crystal & case & theory & valence band maximum below the vacuum level [eV] \\
\hline
HfO2 & 2D slab, biaxially strained in plane by -1.2% & HSEsol & 9.23 \\